Simulation summary

rev-vdW-DF2//r²SCAN+rVV10 run on hydrogen-passivated (2×1) reconstruction of the silicon (001) surface, outside the reaction site, reaction SiF4(g) → SiF3* + F* (dissociative adsorption) at neighbouring atoms of two dimers in one row (bare Si and bare Si), 2.36 nm² cell (remark: r2SCAN+rVV10 missed its lab check on barriers) finished: energy barrier measured from the adsorbed state = 0.23 eV, apparent barrier referenced to separated reactants = 0.02 eV, barrier for the reverse reaction = 2.13 eV, overall reaction barrier, maximum energy rise from any state to a subsequent state = 0.23 eV
HSE06-D3(BJ)//r²SCAN+rVV10 run on AlN(10-10), with one NH2 on each top Al and one H on each top N, reaction N-H* + AlH3(NMe3) → N-AlH2(NMe3)* + H2 (first ligand exchange), 0.93 nm² cell (remark: r2SCAN+rVV10 missed its lab check on barriers; a higher saddle may lie on the way; a lower path may exist) finished: reaction barrier with respect to the adsorbed initial state = 1.10 eV, E(TS) − E(separated reactants) = -0.01 eV